DFT results

trigonal ordered HfS1.5Se0.5 (space group P-3m1), isolated sheet, 2 layers
functional: LDA
ionization potential (IP): 6.25 eV

cubic Ba2PoMnO6(110) surface (space group Fm-3m), 5.8 Å film
functional: vdW-DF-C09
remark: not the ground state
ionization potential (IP): 3.83 eV

monoclinic Cs2PbBr4(100) surface (space group C2/m), 18.7 Å film
functional: r2SCAN+D3(BJ)
ionization potential (IP): 5.56 eV

monoclinic Sc4TiO4Se4(100) surface (space group C2/m), 19.7 Å film
functional: HSE12s
ionization potential (IP): 4.03 eV

BeTlCl3 (space group C2/m), (110) surface, 6.8 Å film
functional: r2SCAN
ionization potential (IP): 7.29 eV

monoclinic Cd3O2S(010) surface (space group Cc), 5.7 Å film
functional: PBEsol
ionization potential (IP): 5.97 eV

Cd3Hg2SeTe4 (space group R3m), (11-20) surface, 9.1 Å film
functional: rVV10
ionization potential (IP): 5.24 eV

rhombohedral FrLuSe2(11-20) surface (space group R-3m), 10.3 Å film
functional: r2SCAN
ionization potential (IP): 4.06 eV

cubic NaSrAs(110) surface (space group F-43m), 7.6 Å film
functional: HSE06
ionization potential (IP): 3.89 eV

orthorhombic Rb3AuSn4(100) surface (space group Pmmn), 7.1 Å film
functional: r2SCAN
ionization potential (IP): 3.07 eV

monoclinic Hf3SnS8 (space group P2/m), isolated sheet, 1 layer
functional: HLE16
ionization potential (IP): 8.24 eV

rhombohedral MgHfO3(10-11) surface (space group R-3), 4.4 Å film
functional: PBEsol
ionization potential (IP): 5.55 eV